Calculated properties

PBEsol predicts that the (010) face of intermetallic Hf3Co (space group Cmcm) (spin-paired calculation) has a specific surface energy of 1.79 J m-2.
r2SCAN+U gives CuAs2O6 (space group C2/m) an energy change from FM to the most stable non-FM ordering of -8.6 meV per magnetic atom.